Calculated properties

With DFT (r2SCAN), we obtain for HgF2 (space group Pmm2) a net magnetization of 0.00 Bohr magnetons per atom.
With hybrid DFT (HSE06), we obtain for CuMgN (space group I4/mmm) a net magnetization of 0.00 Bohr magnetons per atom.